* Sc2Mn3Ru in P63/mmc: r2SCAN E_f -0.27 eV per atom